Simulation summary

LaNi4Cu in P6/mmm was studied in r2SCAN, where its mass density equals 8.51 g/cc, its signed distance to the hull of all other phases (positive above) equals 0 meV per atom, its crystal binding energy relative to isolated atoms equals 4.63 eV/atom and its Fermi-level density of states equals 0.61 per eV per atom.